First-principles data

compound	symmetry	theory	formation energy from the elements [eV/atom]
monoclinic SrBaTeBr2	P2/m, #10	PBEsol+D3(BJ)	-2.1